Simulation summary

[MACE-MPA-0 (machine-learned potential)] Cs4BiNbBr4Cl8 (C2/m): maximum phonon frequency at Γ (simulation cell) = 334.4 cm^-1, Cs4BiNbBr12–Cs4BiNbCl12 mixing energy (R-3m endmembers as reference) = -0.523 meV atom⁻¹
[DFT-PBE] GeSiO4 (I4_1/amd): maximum phonon frequency at Γ (simulation cell) = 948.8 cm^-1
[PET-MAD-S 1.6 (machine-learned potential)] HfZrPtS6, sheet: maximum phonon frequency at Γ (simulation cell) = 326.3 cm^-1
[DFT-PBEsol] BaSrZrSnO6 (I4/mmm): maximum phonon frequency at Γ (simulation cell) = 827.5 cm^-1